With HSE06, we obtain for Ca2PdIn (space group P4/mmm, #123) a bulk modulus B0 of 40 GPa. With LDA, we obtain for NaBrCl2 (space group R-3m, #166) a volume of 23.8 A^3/atom. Calculations on ordered Si0.5Ge0.25Sn0.25 (space group Cm, #8) ([010] axis strained uniaxially by -1%) with GFN1-xTB (tight binding) yield a volume of 24.2 A^3/atom. Calculations on ordered RbBr0.2I0.8 (space group I4/mmm, #139) with LDA (remark: doubtful: it includes the strain energy of another functional's geometry) yield a ΔEf of -1.78 eV/atom. Calculations on LaRuCoB2 (space group I-4m2) with PET-OMat-S (machine-learned potential) yield a frequency of the lowest Γ-point optical mode (negative values denote imaginary frequencies) of 100.1 cm^-1. With r²SCAN, we obtain for K2AcLaSe4 (space group P2/m, #10) an average distance from the La site to its 6 nearest neighbors of 3.053 Å. With GGA-PBEsol, we obtain for Y2Se3 (space group C2/m, #12) (-1.5% (001) biaxial strain) a volume of 27.2 A^3/atom. Calculations on ordered ZnS0.4Se0.6 (space group Imm2, #44) ([010] axis strained uniaxially by +1.2%) with GGA-PBEsol yield an elastic strain energy of 0.792 meV/atom and a uniaxial stress σ (positive in tension) of 1.002 GPa.